Calculated properties

tetragonal F6K2LuNa [I4/m], keeping the Rb2NaLuF6 lattice by HSE06 -> calculated bandgap energy 8.40 eV
Sn3PbSi2 [Imm2], on the lattice of Sn3GeSi2 by HISS -> calculated bandgap energy 0.55 eV
tetragonal BiLa2O2PPd2 [P4mm], 5 GPa by r²SCAN+D3(BJ)-ATM -> calculated bandgap energy 0.00 eV
rhombohedral ordered Mg0.75Hg0.25Se0.5Te0.5 [R3m] by B1WC -> calculated bandgap energy 1.29 eV